Simulation summary

The (20-1) surface of monoclinic GaTe [C2/m] was studied in HSE06, with the vacuum from r2SCAN+rVV10, where its ionisation energy by HSE06 equals 4.91 eV and its electron affinity by HSE06 at the most stable face equals 3.39 eV. In the lab, GaTe (C2/m) shows an ionisation energy of 4.95 eV.
Pd3TlH [Pm-3m] was studied in r²SCAN, where its energy of formation equals -0.3 eV per atom.
Within a learned potential, which relaxed it where DFT didn't, LuRuGa [Pnma, No. 62] is found to have a volume, as a learned potential alone relaxes it of 17.94 Å³ per atom, a formation energy, as a learned potential alone relaxes it of -0.571 eV per atom and an energy above rivals, as a learned potential alone relaxes it of 10 meV per atom.
Na4ZnO3 [C2/m, No. 12] was studied in the study of doping limits (r2SCAN, against HSE06's band edges), where its p-type doping limit above the valence-band top equals 1.24 eV and its n-type doping limit below the conduction-band bottom equals -0.13 eV.